DFT results

With HSE06, we obtain for behierite (TaBO4) (temperature: 300) a lattice thermal conductivity in its best direction at 300 K by the Boltzmann equation in HSE06 of 55.92 W/(m K), a mean lattice thermal conductivity with one isotope of each element at 300 K by the Boltzmann equation in HSE06 of 48.66 W/(m K), a share of the heat-carrying phonons' scattering that is by four-phonon collisions at 300 K by the Boltzmann equation in HSE06 of 2.3 %, a free path beyond which half of the heat is carried at 300 K by the Boltzmann equation in HSE06 of 200.2 nm, a lattice thermal conductivity along a at 300 K by the Boltzmann equation in HSE06 of 44.77 W/(m K) and a lattice thermal conductivity along b at 300 K by the Boltzmann equation in HSE06 of 44.77 W/(m K).
Calculations on TaLiO2 (space group R3m, no. 160) (temperature: 300, grain: 20) with HSE06 yield a lattice thermal conductivity in its best direction at 300 K by the Boltzmann equation in HSE06 of 29.75 W/(m K), a mean lattice thermal conductivity with one isotope of each element at 300 K by the Boltzmann equation in HSE06 of 21.89 W/(m K), a share of the heat-carrying phonons' scattering that is by four-phonon collisions at 300 K by the Boltzmann equation in HSE06 of 18.6 %, a free path beyond which half of the heat is carried at 300 K by the Boltzmann equation in HSE06 of 37.2 nm, a lattice thermal conductivity along a at 300 K by the Boltzmann equation in HSE06 of 29.75 W/(m K) and a lattice thermal conductivity along b at 300 K by the Boltzmann equation in HSE06 of 29.75 W/(m K).
With HSE06, we obtain for MgTeO4 (space group Cmmm, no. 65) (temperature: 300) a lattice thermal conductivity in its best direction at 300 K by the Boltzmann equation in HSE06 of 45.24 W/(m K), a mean lattice thermal conductivity with one isotope of each element at 300 K by the Boltzmann equation in HSE06 of 28.98 W/(m K), a share of the heat-carrying phonons' scattering that is by four-phonon collisions at 300 K by the Boltzmann equation in HSE06 of 7.6 %, a free path beyond which half of the heat is carried at 300 K by the Boltzmann equation in HSE06 of 67.1 nm, a lattice thermal conductivity along a at 300 K by the Boltzmann equation in HSE06 of 28.85 W/(m K) and a lattice thermal conductivity along b at 300 K by the Boltzmann equation in HSE06 of 10.35 W/(m K).
Calculations on Y2O3 (space group R-3, no. 148) (temperature: 300) with HSE06 yield a lattice thermal conductivity in its best direction at 300 K by the Boltzmann equation in HSE06 of 11.10 W/(m K), a mean lattice thermal conductivity with one isotope of each element at 300 K by the Boltzmann equation in HSE06 of 10.92 W/(m K), a share of the heat-carrying phonons' scattering that is by four-phonon collisions at 300 K by the Boltzmann equation in HSE06 of 2.0 %, a free path beyond which half of the heat is carried at 300 K by the Boltzmann equation in HSE06 of 80.4 nm, a lattice thermal conductivity along a at 300 K by the Boltzmann equation in HSE06 of 11.10 W/(m K) and a lattice thermal conductivity along b at 300 K by the Boltzmann equation in HSE06 of 11.10 W/(m K). In the lab, Y2O3 (Ia-3) shows a thermal conductivity of 14 W/(m K) (293 K).
With HSE06, we obtain for ZnSi8S (space group R3m, no. 160) (temperature: 300) a lattice thermal conductivity in its best direction at 300 K by the Boltzmann equation in HSE06 of 24.73 W/(m K), a mean lattice thermal conductivity with one isotope of each element at 300 K by the Boltzmann equation in HSE06 of 20.05 W/(m K), a share of the heat-carrying phonons' scattering that is by four-phonon collisions at 300 K by the Boltzmann equation in HSE06 of 7.7 %, a free path beyond which half of the heat is carried at 300 K by the Boltzmann equation in HSE06 of 44.3 nm, a lattice thermal conductivity along a at 300 K by the Boltzmann equation in HSE06 of 24.73 W/(m K) and a lattice thermal conductivity along b at 300 K by the Boltzmann equation in HSE06 of 24.73 W/(m K).
Calculations on α-BiB3O6 (space group C2) (temperature: 300) with HSE06 yield a lattice thermal conductivity in its best direction at 300 K by the Boltzmann equation in HSE06 of 7.33 W/(m K), a mean lattice thermal conductivity with one isotope of each element at 300 K by the Boltzmann equation in HSE06 of 4.13 W/(m K), a share of the heat-carrying phonons' scattering that is by four-phonon collisions at 300 K by the Boltzmann equation in HSE06 of 24.7 %, a free path beyond which half of the heat is carried at 300 K by the Boltzmann equation in HSE06 of 14.0 nm, a lattice thermal conductivity along a at 300 K by the Boltzmann equation in HSE06 of 6.99 W/(m K) and a lattice thermal conductivity along b at 300 K by the Boltzmann equation in HSE06 of 3.39 W/(m K).
Calculations on Co2BeO4 (space group Pnma, no. 62) (temperature: 300) with HSE06 yield a lattice thermal conductivity in its best direction at 300 K by the Boltzmann equation in HSE06 of 89.65 W/(m K), a mean lattice thermal conductivity with one isotope of each element at 300 K by the Boltzmann equation in HSE06 of 82.30 W/(m K), a share of the heat-carrying phonons' scattering that is by four-phonon collisions at 300 K by the Boltzmann equation in HSE06 of 1.1 %, a free path beyond which half of the heat is carried at 300 K by the Boltzmann equation in HSE06 of 158.6 nm, a lattice thermal conductivity along a at 300 K by the Boltzmann equation in HSE06 of 73.06 W/(m K) and a lattice thermal conductivity along b at 300 K by the Boltzmann equation in HSE06 of 89.65 W/(m K).
With HSE06, we obtain for LuVB2O6 (space group R-3, no. 148) (temperature: 300) (remark: without scattering by spins) a lattice thermal conductivity in its best direction at 300 K by the Boltzmann equation in HSE06 of 11.19 W/(m K), a mean lattice thermal conductivity with one isotope of each element at 300 K by the Boltzmann equation in HSE06 of 10.76 W/(m K), a lattice thermal conductivity along a at 300 K by the Boltzmann equation in HSE06 of 11.19 W/(m K), a lattice thermal conductivity along b at 300 K by the Boltzmann equation in HSE06 of 11.19 W/(m K) and a lattice thermal conductivity along c at 300 K by the Boltzmann equation in HSE06 of 9.53 W/(m K).
Calculations on PbThMo10Re2Se4S12 (space group P-1) (temperature: 300) with HSE06 yield a lattice thermal conductivity in its best direction at 300 K by the Boltzmann equation in HSE06 of 1.65 W/(m K), a mean lattice thermal conductivity with one isotope of each element at 300 K by the Boltzmann equation in HSE06 of 1.30 W/(m K), a share of the heat-carrying phonons' scattering that is by four-phonon collisions at 300 K by the Boltzmann equation in HSE06 of 7.6 %, a free path beyond which half of the heat is carried at 300 K by the Boltzmann equation in HSE06 of 14.1 nm, a lattice thermal conductivity along a at 300 K by the Boltzmann equation in HSE06 of 1.43 W/(m K) and a lattice thermal conductivity along b at 300 K by the Boltzmann equation in HSE06 of 1.44 W/(m K).
Calculations on GaLaTeO6 (space group P312, no. 149) (temperature: 300) with HSE06 yield a lattice thermal conductivity in its best direction at 300 K by the Boltzmann equation in HSE06 of 7.70 W/(m K), a mean lattice thermal conductivity with one isotope of each element at 300 K by the Boltzmann equation in HSE06 of 7.36 W/(m K), a share of the heat-carrying phonons' scattering that is by four-phonon collisions at 300 K by the Boltzmann equation in HSE06 of 4.1 %, a free path beyond which half of the heat is carried at 300 K by the Boltzmann equation in HSE06 of 33.1 nm, a lattice thermal conductivity along a at 300 K by the Boltzmann equation in HSE06 of 7.70 W/(m K) and a lattice thermal conductivity along b at 300 K by the Boltzmann equation in HSE06 of 7.70 W/(m K).
With HSE06, we obtain for AlBe2CuSe4 (space group I-4, no. 82) (temperature: 300) a lattice thermal conductivity in its best direction at 300 K by the Boltzmann equation in HSE06 of 15.02 W/(m K), a mean lattice thermal conductivity with one isotope of each element at 300 K by the Boltzmann equation in HSE06 of 15.33 W/(m K), a share of the heat-carrying phonons' scattering that is by four-phonon collisions at 300 K by the Boltzmann equation in HSE06 of 9.2 %, a free path beyond which half of the heat is carried at 300 K by the Boltzmann equation in HSE06 of 260.1 nm, a lattice thermal conductivity along a at 300 K by the Boltzmann equation in HSE06 of 15.02 W/(m K) and a lattice thermal conductivity along b at 300 K by the Boltzmann equation in HSE06 of 15.02 W/(m K).
Calculations on Cu2Pb2Tl2GeSiO8 (space group P-1, no. 2) (temperature: 300) with HSE06 yield a lattice thermal conductivity in its best direction at 300 K by the Boltzmann equation in HSE06 of 0.64 W/(m K), a mean lattice thermal conductivity with one isotope of each element at 300 K by the Boltzmann equation in HSE06 of 0.43 W/(m K), a share of the heat-carrying phonons' scattering that is by four-phonon collisions at 300 K by the Boltzmann equation in HSE06 of 29.9 %, a free path beyond which half of the heat is carried at 300 K by the Boltzmann equation in HSE06 of 4.1 nm, a lattice thermal conductivity along a at 300 K by the Boltzmann equation in HSE06 of 0.48 W/(m K) and a lattice thermal conductivity along b at 300 K by the Boltzmann equation in HSE06 of 0.40 W/(m K).
With HSE06, we obtain for Be4CdTe5 (space group P-4m2, no. 115) (temperature: 300) a lattice thermal conductivity in its best direction at 300 K by the Boltzmann equation in HSE06 of 15.43 W/(m K), a mean lattice thermal conductivity with one isotope of each element at 300 K by the Boltzmann equation in HSE06 of 13.72 W/(m K), a share of the heat-carrying phonons' scattering that is by four-phonon collisions at 300 K by the Boltzmann equation in HSE06 of 9.1 %, a free path beyond which half of the heat is carried at 300 K by the Boltzmann equation in HSE06 of 63.9 nm, a lattice thermal conductivity along a at 300 K by the Boltzmann equation in HSE06 of 15.43 W/(m K) and a lattice thermal conductivity along b at 300 K by the Boltzmann equation in HSE06 of 15.43 W/(m K).
Calculations on VB2O4 (space group C2/c) (temperature: 300, grain: 20) with HSE06 (remark: without scattering by spins) yield a lattice thermal conductivity in its best direction at 300 K by the Boltzmann equation in HSE06 of 47.79 W/(m K), a mean lattice thermal conductivity with one isotope of each element at 300 K by the Boltzmann equation in HSE06 of 39.64 W/(m K), a lattice thermal conductivity along a at 300 K by the Boltzmann equation in HSE06 of 35.28 W/(m K), a lattice thermal conductivity along b at 300 K by the Boltzmann equation in HSE06 of 36.65 W/(m K) and a lattice thermal conductivity along c at 300 K by the Boltzmann equation in HSE06 of 47.72 W/(m K).
With HSE06, we obtain for Sn2GeRuS4 (space group P1, no. 1) (temperature: 300) a lattice thermal conductivity in its best direction at 300 K by the Boltzmann equation in HSE06 of 11.00 W/(m K), a mean lattice thermal conductivity with one isotope of each element at 300 K by the Boltzmann equation in HSE06 of 10.29 W/(m K), a share of the heat-carrying phonons' scattering that is by four-phonon collisions at 300 K by the Boltzmann equation in HSE06 of 3.0 %, a free path beyond which half of the heat is carried at 300 K by the Boltzmann equation in HSE06 of 139.6 nm, a lattice thermal conductivity along a at 300 K by the Boltzmann equation in HSE06 of 10.94 W/(m K) and a lattice thermal conductivity along b at 300 K by the Boltzmann equation in HSE06 of 8.97 W/(m K).
Calculations on Rb2MgSnTe4 (space group I-42m) (temperature: 300) with HSE06 yield a lattice thermal conductivity in its best direction at 300 K by the Boltzmann equation in HSE06 of 1.36 W/(m K), a mean lattice thermal conductivity with one isotope of each element at 300 K by the Boltzmann equation in HSE06 of 0.77 W/(m K), a share of the heat-carrying phonons' scattering that is by four-phonon collisions at 300 K by the Boltzmann equation in HSE06 of 15.9 %, a free path beyond which half of the heat is carried at 300 K by the Boltzmann equation in HSE06 of 8.9 nm, a lattice thermal conductivity along a at 300 K by the Boltzmann equation in HSE06 of 0.46 W/(m K) and a lattice thermal conductivity along b at 300 K by the Boltzmann equation in HSE06 of 0.46 W/(m K).